DFT results

| Crystal | Symmetry | System | Theory | Remark | γ_surf [J/m2] |
|---|---|---|---|---|---|
| Ca4ZnAl | P4/mmm, No. 123 | (110)-oriented surface, slab thickness = 10.4 Å | WC | doubtful: it includes the strain energy of another functional's geometry | 0.67 |
| BaCaPt | P4/nmm, No. 129 | (001)-oriented surface, slab thickness = 16.1 Å | PBEsol | - | 0.37 |
| Zr3Au | P4/mmm, No. 123 | (110)-oriented surface, slab thickness = 4.5 Å | HSE06 | doubtful: it includes the strain energy of another functional's geometry | 1.60 |
| V3Se4 | C2/m, No. 12 | (010)-oriented surface, slab thickness = 6.7 Å | SevenNet-l3i5 (machine-learned potential) | not the ground state | 0.66 |
| SrRhBi | P2_1/m, No. 11 | (100)-oriented surface, slab thickness = 10.9 Å | r²SCAN | - | 0.52 |
| Pt2AuZn7 | P3m1 | (11-20) surface, 8.5 Å film | SevenNet-0 (machine-learned potential) | - | 0.72 |
| Nb2NiGe2 | C2/m, No. 12 | (100)-oriented surface, slab thickness = 4.3 Å | r²SCAN | - | 1.82 |
| Ba2Pt3 | Cmce, No. 64 | (110)-oriented surface, slab thickness = 9.7 Å | r2SCAN+D3(BJ) | - | 1.17 |